Computed values

According to r2SCAN+U, the (011) face of CaIrO3-type Fe2O3 (outermost layer O, subsurface O and O) has a μ_loc (topmost Fe atoms) of 3.84 Bohr magnetons.